Calculated properties

| Crystal | Symmetry | Case | Method | CBM depth below vacuum [eV] |
|---|---|---|---|---|
| Gd2GeO5 | P21/c | (001) surface, ending in O (out of GdO) over Gd, Ge, half a plane of O, O, O, Gd (out of GdO), GdO, O, O, Gd, Ge, 4 O, Ge, Gd, O, O, GdO and GdO, from the bulk band edges | hybrid DFT (HSE06) | 2.75 |
| Ga₂MgTeO₆(110) surface | C2/c | top layer O, then Ga and O, from the bulk band edges | DFT (r2SCAN) | 3.90 |
| BaSbSe₂F(011) surface | P1̄ | top layer Ba, then Se, from the bulk band edges | r2SCAN+rVV10 | 3.54 |
| GaInCu₂Se₄(101) surface | I4̄ | top layer Cu, then Se, from the bulk band edges | DFT (r2SCAN) | 4.73 |